According to HSE06+D3(BJ), ZrTaSe₂Te₂ in P-3m1, no. 164 (P = 1.5 GPa) has a theoretical bandgap energy of 0.00 eV.

At the HSE06 level, Sc4LiAg3 in P4/mmm shows a bulk modulus B0 of 63 GPa.

At the SCAN level, IrGe in P63/mmc shows a near-Fermi-level density of states (DOS, window half-width ≈ 0.2 eV) of 0.335 states/eV per atom and an average vF of 8.926 10⁵ m/s.

According to LDA, CaMgS₂ in Pmmn, no. 59 has a direction-averaged hole mass mh (harmonic mean) of 0.561 m_e.

At the PET-OMat-S (machine-learned potential) level, Mn4Co3Pt in P4/mmm shows a formation energy of -0.13 eV/atom.

At the r²SCAN level, CdSnCl6 in R-3 shows an elastic stiffness c33 of 59.22 GPa, an elastic stiffness c44 of 19.16 GPa, a polycrystalline Poisson's ratio ν (Hill average) of 0.261, an aggregate compressional wave velocity VP of 3.664 km/s, a speed of sound (shear waves, polycrystal) of 2.084 km/s and an elastic Debye temperature θD of 235.8 K.

At the r2SCAN+D3(BJ)-ATM level, C₁₂H₁₆CdN₂Se₈ in C2/m, no. 12 shows a formation energy of 0.06 eV/atom.

At the r²SCAN level, Mn₃Pt in Pm-3n, no. 223 (remark: not the ground state) shows a near-Fermi-level density of states (DOS, window half-width ≈ 0.2 eV) of 1.444 states/eV per atom, a near-EF spin polarization of 68.69 % and a largest local spin magnetic moment μ_spin of 2.384 μB. When Mn3Pt (phase not stated) is measured, the ordered moment is 3 μB (for Mn, 77 K, atomically ordered).

According to r²SCAN, KNi₂Sb₂P₂ in Immm, no. 71 ([010]–[001] shear strain: +4.5%) has a mean nearest-neighbour distance of 2.463 Å, a shortest Sb nearest-neighbour distance of 2.508 Å and a longest Sb–neighbour distance in the first coordination sphere of 2.604 Å.

At the r²SCAN level, MgZn₄Se₄Te in Imm2, no. 44 (biaxially strained by -2.4% in the (001) plane) shows a strain-induced change in total energy of 6.789 meV atom⁻¹ and a mean in-plane stress σ∥ (positive = tensile) of -1.883 GPa.

According to revPBE0, MgZn₃S₂Se₂ in Fmm2, no. 42 has a theoretical bandgap energy of 3.69 eV.

According to HSE06, SrPtF₆ in Fm-3m, no. 225 (biaxially strained by +4.5% in the (001) plane) (remark: doubtful) has an electron effective mass of 1.65 m_e.